Calculated properties

formula & theory & remark & result \\
\hline
a single Cu adatom on Ru(0001) with Pt in a quarter of its top layer & r2SCAN+rVV10 & not checked against measurements; the program warned about an electronic state; the added element's arrangement is assumed & lowest-barrier direction's hop activation energy 0.190 eV \\
single Mo adatom on Ag-substituted Cu(100) (Ag in 1/4 of the top layer) & RPBE & not checked against measurements; the adatom is metastable, as it's lower once it enters or rearranges the surface; the added element's arrangement is assumed & lowest-barrier direction's hop activation energy 0.413 eV; exchange-mechanism migration barrier of the adatom at the surface 0.398 eV \\
a single Si adatom on W(110) & DFT (PBEsol) & the same calculation in r2SCAN+rVV10 missed its lab check on barriers & lowest-barrier direction's hop activation energy 0.809 eV \\
Cu adatom on pseudomorphic 2 ML Pd/Mo(110) & RPBE & not checked against measurements; the adatom is partly embedded, or the surface buckles under it; probably depends on the cell's size; the added element's arrangement is assumed & lowest-barrier direction's hop activation energy 0.417 eV; exchange-mechanism migration barrier of the adatom at the surface 0.972 eV \\